Simulation summary

We ran GGA-PBEsol on Si-site B at the symmetric tilt grain boundary with (114) boundary plane and [1-10] tilt axis in C11b WSi2 (one solute atom per 0.82 nm²) (remark: not checked against measurements) and found that its segregation energy from a substitutional site in bulk WSi2 (negative if bound) (most stable site) is -1.19 eV.